{"compound": "SnO₂", "system": "thin (001)-oriented layer, about 8 Å thick, with S for the outermost O", "method": "DFT (PBEsol)", "electron affinity (EA) [eV]": 5.77}
{"compound": "CsHClF", "space_group": "Ima2", "system": "(010) surface, 3.4 Å film", "method": "LAK", "electron affinity (EA) [eV]": 1.20}
{"compound": "ordered GaAs₀.₈Sb₀.₂(010) surface", "space_group": "Cm", "system": "8.2 Å film", "method": "DFT (PBEsol)", "electron affinity (EA) [eV]": 4.04}
{"compound": "SnTiO₄(100) surface", "space_group": "I-4m2", "system": "7.6 Å film", "method": "DFT (PBE)", "electron affinity (EA) [eV]": 4.13}
{"compound": "Hf3TiSSe7", "space_group": "Cm", "system": "sheet, 1 layer", "method": "PBE+D3(BJ)", "electron affinity (EA) [eV]": 5.17}
{"compound": "BiSbSeTe₂", "system": "neutral Te monovacancy (site 3 of 4) in a sheet, 20-atom cell", "method": "HSE06@PBE", "remark": "doubtful", "electron affinity (EA) [eV]": 4.30}
{"compound": "CdPbSSe(11-20) surface", "space_group": "R3m", "system": "8.0 Å film", "method": "DFT (PBE)", "electron affinity (EA) [eV]": 3.32}
{"compound": "HfSnS4", "space_group": "C2/m", "system": "sheet, 2 layers", "method": "PW91", "electron affinity (EA) [eV]": 6.29}